Computed values

- Pt6TiSi4 in P-6m2, hexagonal: optB88-vdW DOS within ~0.4 eV of EF 0.515 states/eV per atom
- WO2 in I4/mmm: r²SCAN+rVV10 DOS within ~0.4 eV of EF 1.283 states/eV per atom, maximum zone-centre vibrational frequency of the computational cell 562.3 1/cm
- Bi3Ga3Cd3SeS2 in Cm, monoclinic: DFT-LDA DOS within ~0.4 eV of EF 0.067 states/eV per atom
- Al2ZrSr2BaO9 in P-3m1, trigonal, biaxial ε∥ = +1%, (0001) plane: DFT (PBEsol) DOS within ~0.4 eV of EF 0.635 states/eV per atom, E(ε) − E(0) 2.195 meV per atom, average of the two in-plane principal stresses (tension taken as positive) 2.836 GPa
- Hf5TiS6 in P-62m: r2SCAN meta-GGA DOS within ~0.4 eV of EF 0.129 states/eV per atom
- NiZnYGe2 in F222, orthorhombic: BEEF-vdW DOS within ~0.4 eV of EF 0.266 states/eV per atom
- La3Cd2Sn2 in Immm: rev-vdW-DF2 DOS within ~0.4 eV of EF 0.899 states/eV per atom
- NiGe in Pm-3m, cubic: DFT (PBEsol) DOS within ~0.4 eV of EF 0.501 states/eV per atom, maximum zone-centre vibrational frequency of the computational cell 208.7 1/cm
- Nb3Ta4 in P6/mmm, hexagonal: DFT (PBEsol) DOS within ~0.4 eV of EF 0.981 states/eV per atom, Voigt–Reuss–Hill shear modulus 49.81 GPa, Hill-averaged Young's modulus 137.6 GPa, elastic stiffness constant C11 274.8 GPa, elastic stiffness constant C12 149.1 GPa, elastic stiffness constant C13 146.0 GPa
- TiHfZrO in Immm, orthorhombic: HSEsol DOS within ~0.4 eV of EF 0.376 states/eV per atom
- AuAgW10 in C2/m, monoclinic, fixed Ta10AgAu cell: HSE06 hybrid DFT DOS within ~0.4 eV of EF 0.506 states/eV per atom
- PdNbTiZr in Cmm2, orthorhombic: optB86b-vdW DOS within ~0.4 eV of EF 0.987 states/eV per atom
- In4CuAg in P4/mmm, tetragonal: r²SCAN+SOC DOS within ~0.4 eV of EF 0.336 states/eV per atom
- Mg3GeO in Imma, orthorhombic: TPSS DOS within ~0.4 eV of EF 0.084 states/eV per atom
- V3Ti3C2N4 in P3m1, trigonal: DFT (PBEsol) DOS within ~0.4 eV of EF 0.468 states/eV per atom, Voigt–Reuss–Hill shear modulus 206.2 GPa, Hill-averaged Young's modulus 506.6 GPa, elastic stiffness constant C11 584.5 GPa, elastic stiffness constant C12 169.9 GPa, elastic stiffness constant C13 180.9 GPa
- Ti4S2Se5Te in P3m1, trigonal: DFT-LDA DOS within ~0.4 eV of EF 0.414 states/eV per atom